DFT-HSE06 gives a neutral vacant antimony site (Va_Sb) (site 1 of 2) in VSb2Se4 in C2/m, monoclinic (supercell of 28 atoms) a calculated largest energy gap near the Fermi level of 1.071 eV, a calculated energy gap between occupied and unoccupied states of 0.000 eV, a total spin magnetic moment of the cell of 9 Bohr magnetons and a largest local spin magnetic moment μ_spin of 2.546 Bohr magnetons.
N12 gives tin at the titanium position (Sn_Ti) in D019 InTi3 in P63/mmc, hexagonal (sublattice concentration 1/18) a ΔE_sub of -0.27 eV.
DFT-r2SCAN gives AlCo8B3 in P422, tetragonal a ΔEf of -0.09 eV/atom.
DFT-r2SCAN predicts that InKP in C2/m, monoclinic has a lattice parameter along the a axis of 10.97 Å, a lattice constant b of 4.230 Å and a lattice constant c of 7.688 Å.